We ran r²SCAN+rVV10 on a slab model of the orthorhombic Pca21 HfO2 (001) surface (free-standing, 8 cation layers) (polar axis c, 1×2 cell, with 1 × (O²⁻ added on the positive face and O²⁻ taken off on the negative face) per 52 Å² cell) (remark: not checked against measurements) and found that its layer-averaged cation Bader charge (cation layer 1, numbered from the positive face of the polarisation) is 2.57 e, its layer-averaged cation Bader charge (cation layer 2, numbered from the positive face of the polarisation) is 2.65 e, its layer-averaged cation Bader charge (cation layer 3, numbered from the positive face of the polarisation) is 2.66 e, its layer-averaged cation Bader charge (cation layer 4, numbered from the positive face of the polarisation) is 2.66 e, its layer-averaged cation Bader charge (cation layer 5, numbered from the positive face of the polarisation) is 2.66 e and its layer-averaged cation Bader charge (cation layer 6, numbered from the positive face of the polarisation) is 2.66 e.

When a free-standing (101) film of 12 cation layers cut from non-polar orthorhombic (Pbcn) ZrO2 (indexed on a 5.0 × 5.6 × 5.2 Å cell, bare) is calculated with r²SCAN+rVV10 (remark: not checked against measurements; the Pbcn crystal isn't quite a minimum; the film left that phase as it relaxed, and what it became depends on the search), the mean QTAIM charge of the cations in cation plane 1 from the surface (top and bottom averaged) is 2.63 e, the mean QTAIM charge of the cations in cation plane 2 from the surface (top and bottom averaged) is 2.64 e, the mean QTAIM charge of the cations in cation plane 3 from the surface (top and bottom averaged) is 2.66 e, the mean QTAIM charge of the cations in cation plane 4 from the surface (top and bottom averaged) is 2.66 e, the mean QTAIM charge of the cations in cation plane 5 from the surface (top and bottom averaged) is 2.66 e and the mean QTAIM charge of the cations in cation plane 6 from the surface (top and bottom averaged) is 2.66 e.

We ran r²SCAN+rVV10 on a T-phase (P42/nmc) Hf0.5Zr0.5O2 (110) film with 6 layers of metal ions and vacuum on both sides (indexed on a 3.6 × 3.6 × 5.2 Å cell, Hf and Zr in alternate planes, with 1 × (O added as a peroxide) on each face per 26 Å² cell) (remark: not checked against measurements; it may have no barrier to the lower form; only metastable) and found that its average Bader charge per cation in cation layer 1 from the higher-E_vac surface is 2.62 e, its average Bader charge per cation in cation layer 2 from the higher-E_vac surface is 2.68 e, its average Bader charge per cation in cation layer 3 from the higher-E_vac surface is 2.68 e, its average Bader charge per cation in cation layer 4 from the higher-E_vac surface is 2.67 e, its average Bader charge per cation in cation layer 5 from the higher-E_vac surface is 2.67 e and its average Bader charge per cation in cation layer 6 from the higher-E_vac surface is 2.62 e.